{"formula": "ordered In0.125Ga0.875N", "sg": "Pm, monoclinic", "case": "C_{N} (site 7 of 8), 1 in 16", "xc": "r2SCAN", "substitution energy E_sub [eV]": 3.51}
{"formula": "Hf1 N6 Nb1 Ti4", "sg": "P4/mmm, tetragonal", "case": "Mn_{Ti} (site 2 of 2), 1 in 16", "xc": "MS-PBEl", "remark": "doubtful: it includes the strain energy of another functional's geometry", "substitution energy E_sub [eV]": 3.34}
{"formula": "orthorhombic beryllium silicon nitride", "case": "Na_{Si}, 1 in 8", "xc": "HSE06", "substitution energy E_sub [eV]": 10.06}
{"formula": "TiAl3-type Pd3In", "sg": "I4/mmm, tetragonal", "case": "Re_{Pd} (site 2 of 2), 1 in 24", "xc": "PET-OMAD-S (machine-learned potential)", "substitution energy E_sub [eV]": 2.35}
{"formula": "Al3 Rh1 Ru3 Ti1", "sg": "P4mm, tetragonal", "case": "Mn_{Ti}, 1 in 4", "xc": "PBEsol", "substitution energy E_sub [eV]": 1.77}
{"formula": "Cu2 Sb1 Ti1", "sg": "P4/mmm, tetragonal", "case": "Ge_{Sb}, 1 in 8", "xc": "PBEsol", "substitution energy E_sub [eV]": -0.38}
{"formula": "Hf6InSb", "sg": "Pm-3", "case": "Pb substituting for Sb, 1 in 4", "xc": "HSE06", "remark": "doubtful: it includes the strain energy of another functional's geometry", "substitution energy E_sub [eV]": 0.96}
{"formula": "Cd3Zn2SeTe4", "sg": "F222", "case": "Sb substituting for Te (next to 2 Cd and 2 Zn), 1 in 12", "xc": "HSE06", "remark": "doubtful: it includes the strain energy of another functional's geometry", "substitution energy E_sub [eV]": 2.01}
{"formula": "Ge1 V7", "sg": "Pm-3, cubic", "case": "As_{Ge}, 1 in 4", "xc": "r2SCAN", "substitution energy E_sub [eV]": -0.52}
{"formula": "GaAl3N4", "sg": "P21", "case": "In substituting for Ga, 1 in 4", "xc": "r2SCAN", "substitution energy E_sub [eV]": 1.54}
{"formula": "NbIr", "sg": "P4/mmm", "case": "Ag substituting for Nb, 1 in 16", "xc": "HSE06", "substitution energy E_sub [eV]": 2.02}
{"formula": "Fe13 Ga3", "sg": "Amm2, orthorhombic", "case": "Ge_{Ga} (next to 12 Fe and 2 Ga), 1 in 6", "xc": "PET-OMat-S (machine-learned potential)", "substitution energy E_sub [eV]": 0.00}
{"formula": "Cu2CdSnSe2Te2", "sg": "Fmm2", "case": "Cl substituting for Te, 1 in 8", "xc": "PET-OMat-S (machine-learned potential)", "substitution energy E_sub [eV]": -0.73}
{"formula": "C3 Ta1 Ti2", "sg": "P-3m1, trigonal", "case": "B_{C} (next to 3 Ta and 3 Ti), 1 in 12", "xc": "PET-OMAD-S (machine-learned potential)", "substitution energy E_sub [eV]": 0.75}
{"formula": "A15 Mo3Al", "sg": "Pm-3n, cubic", "case": "W_{Al}, 1 in 8", "xc": "LAK", "remark": "doubtful: it includes the strain energy of another functional's geometry", "substitution energy E_sub [eV]": 1.91}
{"formula": "Al3 C1 Ta5", "sg": "P-31m, trigonal", "case": "In_{Al}, 1 in 18", "xc": "r2SCAN+SOC", "substitution energy E_sub [eV]": 1.26}